formula, space group, system, theory, remark, mean atomic volume [Å³ per atom]
Sr2TiSnO6, P4/mmm, -, MS2, -, 12.7
V2WNbO8, Cmm2, -2.4% biaxial strain in the (100) plane, SevenNet-0 (machine-learned potential), doubtful: it relaxed to a cell whose proportions differ from the given one's by over 8%, 11.2
Hf2ZrS3Se3, P3m1, +1.5% biaxial strain in the (0001) plane, PET-MAD-S 1.6+D3(BJ) (machine-learned potential), -, 24.3
W8TiHf3, R3m, -0.8% uniaxial strain along [0001], DFT-PBE, -, 18.1